Within rev-vdW-DF2//r2SCAN+rVV10, the reaction O-SiHMe(OEt)* + O3 → O-SiMe(OEt)(OOOH)* (oxidant's insertion; following O-H* + SiHMe(OEt)2 → O-SiHMe(OEt)* + EtOH; the grafted Si is bonded to one O of the surface) on hydroxylated α-cristobalite SiO2(101) with 4.9 single silanols per nm² (cell cross-section 1.63 nm² parallel to the surface) (remark: not checked against measurements; one determinant describes ozone poorly) is found to have a surface reaction barrier from the adsorbed reactant, E_act of 0.20 eV, a ΔE‡ measured from the infinitely separated reactants of -0.05 eV, an activation energy for the back reaction of 3.42 eV and an effective energy barrier (largest climb from any state to any later state on the path) of 0.20 eV.